NaTiSe₂ (I4̄m2, #119) | r2SCAN | density of states within about 0.2 eV of the Fermi level 0.453 states/eV per atom | mean Fermi velocity 1.674 10⁵ m/s | spin polarisation near the Fermi level 99.76 % | elastic constant C11 54.42 GPa | elastic constant C12 16.79 GPa | elastic constant C13 17.59 GPa
VRuIrGa (F4̄3m, #216), under 3 GPa pressure | r2SCAN+rVV10 | density of states within about 0.2 eV of the Fermi level 0.667 states/eV per atom | mean Fermi velocity 1.809 10⁵ m/s | spin polarisation near the Fermi level 97.15 % | largest spin moment on one atom 1.063 μB
TaWSe₂Te₂ (P3m1, #156) | PBEsol | density of states within about 0.2 eV of the Fermi level 0.508 states/eV per atom
Ti2MnRu (Fm-3m) | revTPSS | density of states within about 0.2 eV of the Fermi level 0.659 states/eV per atom | mean Fermi velocity 4.358 10⁵ m/s | spin polarisation near the Fermi level -39.85 % | largest spin moment on one atom 0.604 μB